DFT (r2SCAN) run on Pb₂TeS (P4/mmm) (remark: doubtful: the cell and its end members may not have kept one structure) finished: mixing enthalpy with respect to Fm-3m PbS and Fm-3m PbTe = 90.85 meV per atom
MACE-MPA-0 (machine-learned potential) run on Pb₄Te₃S (Pm-3m) (remark: doubtful: the cell and its end members may not have kept one structure) finished: mixing enthalpy with respect to Fm-3m PbS and Fm-3m PbTe = 52.34 meV per atom